Simulation summary

r2SCAN ΔSCF on r2SCAN+rVV10 geometries run on bare Co(0001), surface Co atom (bonded to 9 Co, and to 2 C and Ru of the adsorbate; 0.3 Å above the adsorbate-free surface's top heavy atom) beside intact adsorbed RuCp2, coverage 1.19 per nm² (remark: its lab check passed, but had no case like this; partly dissociated, with a bond stretched by over 18%; its calibration, in a metal, may not carry over; at best metastable, as a reacted form is lower; about the mean of a spin-split line) finished: E_B(Co 2p3/2) (E_F = 0, calibrated to one experimental line) = 778.39 eV